DFT results

| crystal | space group | case | functional | result | expt. |
|---|---|---|---|---|---|
| Ca3Hf3Al2C2 | P-4m2, no. 115 | uniaxial strain ∥ [110]: +0.5% | DFT (PBE) | average lateral strain -0.095 % | - |
| wurtzite GaAs | P63mc | - | DFT (LDA) | Debye temperature from elastic constants 340.4 K | GaAs (cubic, F-43m): Debye temperature 344 K |
| La3Ti2N3O4 | I-4m2, no. 119 | uniaxial strain ∥ [110]: +1% | DFT (PBE) | V/N 13.5 Å^3/atom | - |
| LaNbSe4 | P-4m2, no. 115 | at 1.5 GPa | DFT (PBEsol) | volume change -1.947 % | - |
| Co3PtGeSi3 | Pm, no. 6 | - | revPBE | E_f -0.42 eV per atom | - |
| NaBiHf2O6 | P4/mmm, no. 123 | - | PBE+U | effective mass of electrons 0.42 m0 | - |
| SrS2 | I4/mmm | - | hybrid DFT (HSE06) | theoretical minimum vertical band gap 2.792 eV | - |
| InGaAl2P4 | P-4m2, no. 115 | - | MACE-MPA-0+D3(BJ) (machine-learned potential) | V/N 21.5 Å^3/atom | - |
| bulk Janus 3R-MoSSe | - | uniaxial strain ∥ [11-20]: -2% | HSE06@PBE | theoretical minimum vertical band gap 2.256 eV | - |
| IrCo | R-3m | - | SCAN | mean density of states in a window of roughly ±0.4 eV centred on EF 1.065 states/eV per atom; maximum site-projected spin moment 1.873 μ_B | - |
| TiSiC2 | R3m | - | PET-OMat-S (machine-learned potential) | V/N 11.9 Å^3/atom | - |
| tetragonal BaTiO3 | - | uniaxial strain ∥ [001]: -1% | GW (G₀W₀@LDA) | theoretical E_gap 3.37 eV | BaTiO3 (P4mm): band gap 3.3 eV (n-type) |
| K4SrSe2F2 | P4/mmm, no. 123 | uniaxial strain ∥ [001]: +2.4% | DFT (LDA) | V/N 33.0 Å^3/atom | - |
| Cr3SnO8 | C2/m, no. 12 | under biaxial strain of +2.25% in the (001) plane | MACE-MPA-0 (machine-learned potential) | energy difference ΔE with respect to the unstrained lattice 7.301 meV per atom; ⟨σ∥⟩ (tension positive) 4.807 GPa | - |
| YSc4N5 | C2/m | -2% biaxial strain in the (001) plane | DFT (r2SCAN) | energy difference ΔE with respect to the unstrained lattice 14.94 meV per atom; ⟨σ∥⟩ (tension positive) -9.827 GPa | - |
| AuLiGa | F-43m, no. 216 | - | DFT (PBEsol) | lowest q = 0 optical phonon frequency ν_opt (minus sign if imaginary) 144.2 cm⁻¹ | - |